1. SnK2H6 (Fm-3m): r²SCAN electron effective mass 0.40 m_0
2. ScKPo2 (P6_3/mmc): SG4 electron effective mass 0.63 m_0
3. AgSr2As (R-3m): LAK electron effective mass 0.30 m_0
4. Cd6S5Te (Cm): GGA-PBEsol (remark: doubtful: the gap is so narrow that the bands may be inverted) electron effective mass 0.08 m_0
5. Tl3La3Se2STe3 (Cm): r²SCAN (remark: doubtful) electron effective mass 1.39 m_0
6. CuSrLiCl6 (P312): GGA-PBEsol (remark: doubtful: the gap is so narrow that the bands may be inverted) electron effective mass 2.29 m_0
7. Zn3Mg2Se4Te (Imm2): DFT-LDA electron effective mass 0.13 m_0
8. Cu2SbPS8 (C2): r2SCAN+D3(BJ) electron effective mass 0.97 m_0
9. stannite HgCu2GeTe4 (I-42m): HSE (remark: doubtful) electron effective mass 0.04 m_0
10. SnCs2I3Br (I4mm): GAM electron effective mass 0.18 m_0
11. InGa2PAs2 (Cm): LMBJ electron effective mass 0.10 m_0
12. As4S7 (P-1): r2SCAN+D3(BJ) electron effective mass 0.38 m_0
13. V2YLaO8 (I-4m2): PBEsol+U electron effective mass 1.16 m_0
14. Al2BaSe4 (Ama2): GGA-PBEsol (remark: doubtful: two programs disagree under PBEsol) electron effective mass 0.24 m_0
15. Y4ZnSe7 (Cm): GGA-PBEsol electron effective mass 0.56 m_0
16. Pb7S2SeTe4 (R3m): GGA-PBEsol (remark: doubtful) electron effective mass 0.12 m_0